Formula & System & Theory & Remark & Initial-state ΔBE(O 1s) vs. the O mean in the defect-free film [eV] & Initial-state chemical shift of the O 1s XPS binding energy from the same atom's defect-free value [eV] \\
\hline
low-density amorphous InGaZnO$_4$ (5.53 g/cm³) & O atom (bonded to 2 In and 1 Ga; 3.35 Å from the defect) at an O vacancy holding one H (charge +1; as H on metal; the missing O was bonded to 1 In and 2 Ga; nearest metals Ga at 1.7 Å, In at 2.2 Å, Ga at 2.5 Å, Zn at 3.0 Å and Ga at 3.5 Å) & DFT (r2SCAN) & not checked against measurements; a learned potential made the glass; without the cell's charged background, about 0.2 eV higher per unit of positive charge; with the core hole its sign may differ & 0.07 & 0.02 \\